First-principles data

Compound; Space group; Method; Result
Ho3RhO6; R-3, rhombohedral; DFT (r2SCAN); "D_calc 8.59 g/cc; energy relative to the most stable decomposition products 30 meV atom⁻¹"
Zn4In2O7; P6_3/mmc, hexagonal; DFT (r2SCAN); "D_calc 6.11 g/cc; energy relative to the most stable decomposition products 79 meV atom⁻¹; cohesive energy 3.99 eV/atom"